Simulation summary

## near-interface Ge dangling bond with two Si and one Ge back-bonds at SiO$_2$ on strain-relaxed Si$_{0.75}$Ge$_{0.25}$(001), 1.4 Å into the Si0.75Ge0.25 from interface 1, total charge 0, reaction: Ge• + H2O → Ge-OH + H
LC-ωPBE results
remark: one path at one site in one model; the bonds that change differ from those named; the released atom ends up bonded, not free; more than one step, with one saddle converged; the products have a lower arrangement; not checked against measurements
reverse barrier: 1.22 eV

## otherwise pristine AlN(10$\bar{1}$0) surface, reaction Al(CH3)2* + H* → AlCH3* + CH4(g) (elimination from an adsorbed fragment; the group's CH3 leaves with the other site's H) at two bonded surface atoms (Al-H and N-Al(CH3)2), simulation box cross-sectional area: 1.23 nm2
RPBE//r²SCAN+rVV10 results
remark: not checked against measurements; a higher saddle may lie on the way; the forward barrier counts from a state in which a bond has already changed; the saddle covers only a later part of the step; the saddle covers only part of the step; the surface rearranged as it relaxed
reverse barrier (from the adsorbed products): 0.94 eV

## bare amorphous HfO2, etch step *HfBr + HBr(g) → *HfBr-Br + H (on 1 O) (HBr splitting its H-Br bond; once the site has reacted with 1 HBr), 1.19 nm² cell
RPBE//r²SCAN+rVV10 results
remark: not checked against measurements; a barrierless path may exist; a lower path may exist; one patch of a glass that a learned potential made; the product is barely a minimum
reverse barrier: -0.03 eV

## unsaturated As bond with As, Ga and In back-bonds, one each, near the interface of Al$_2$O$_3$ on As-terminated In$_{0.5}$Ga$_{0.5}$As(001), 1.4 Å into the In0.5Ga0.5As from interface 2, the lower As-terminated (001) face of In0.5Ga0.5As against Al2O3, total charge 0, reaction: among the atoms of As-H + HF, a step that breaks As-H, As-H and Al-F and forms As-F and H-H
r²SCAN+rVV10 results
remark: one path at one site in one model; a more direct path may be much lower; the end is hardly a minimum; the climb out of an intermediate well exceeds this barrier; more than one step, with one saddle converged; not checked against measurements
reverse barrier: 0.01 eV

## Br-terminated Si(100)-(2×1), one Br per dimer atom, etch step (*Si)2SiBr2 + HBr(g) → (*Si)SiBr3 + *SiH (HBr breaking the Si-Si back bond; once the site has reacted with 1 Br2), periodic surface cell, 1.18 nm² in area
rev-vdW-DF2//r²SCAN+rVV10 results
remark: r2SCAN+rVV10 missed its lab check on barriers; a higher saddle may lie on the way; a lower path may exist; includes the strain of a crowded layer; one ligand starts as a bridge to another atom; other bonds change too; the saddle covers only a later part of the step; the saddle covers only part of the step
reverse barrier: 1.75 eV

## α-cristobalite SiO2(101) with 4.9 single silanols per nm², etch step (*CH2)SiF3 + HF(g) + NH3(g) → *CH3 + NH3(g) + SiF4(g) (HF breaking the last Si-C back bond, with NH3 as the proton's relay), 1.63 nm² cell
r²SCAN+rVV10 results
remark: this method missed its lab check on barriers; a barrierless path may exist; a higher saddle may lie on the way; the saddle covers only a later part of the step; the saddle covers only part of the step
reverse barrier (from the adsorbed products): 1.51 eV

## Ge(100)-(2×1), with one OH and one H on each dimer, and every OH on the same side of the row, etch step (*Ge)2(*GeH)Ge(OH) + HBr(g) → (*Ge)2(*GeH)GeBr + H2O(g) (HBr replacing OH), at the Ge that starts bonded to O at 1.80, Ge at 2.44, Ge at 2.45 and Ge at 2.52 Å, whose 1.80 Å bond breaks, 1.28 nm² cell
HSE06-D3(BJ)//r²SCAN+rVV10 with a CCSD(T) cluster correction results
remark: r2SCAN+rVV10 missed its lab check on barriers; a higher saddle may lie on the way; the saddle covers only a later part of the step; the saddle covers only part of the step
reverse barrier (from the adsorbed products): 0.83 eV

## β-Si$_3$N$_4$(0001) with 6.0 surface NH$_2$ and 6.0 surface NH species per square nanometre, reaction N-H* + B2H6 → N-B2H5* + H2 (first ligand exchange), slab model with a 1.50 nm² lateral cell
HSE06-D3(BJ)//r²SCAN+rVV10 results
remark: r2SCAN+rVV10 missed its lab check on barriers; a higher saddle may lie on the way; other bonds change too; the saddle covers only a later part of the step; the saddle covers only part of the step
reverse barrier (from the adsorbed products): 1.64 eV

## hydroxylated MgO(111) with a bridging OH surface density of 13.1 per nm², reaction OH* + MeSO3H → O3SMe* + H2O (surface group's replacement), slab model with a 0.91 nm² lateral cell
ωB97M-V//r²SCAN+rVV10 results
remark: not checked against measurements; a higher saddle may lie on the way; a lower path may exist; the saddle covers only a later part of the step; the saddle covers only part of the step; the saddle may be that of another motion
reverse barrier (largest rise from a minimum to a saddle): 1.14 eV

## GaN(0001), with three Cl for every four top Ga atoms, ligand transfer Cl* + HCOOH → HCOO* + HCl, which hands HCOO to a top Ga atom (originally bonded to 3 N and 2 Cl), 1.05 nm² cell
HSE06-D3(BJ)//r²SCAN+rVV10 results
remark: r2SCAN+rVV10 missed its lab check on barriers; a higher saddle may lie on the way; other bonds change too; the polar slab has an unscreened field
reverse barrier (from the adsorbed products): 0.06 eV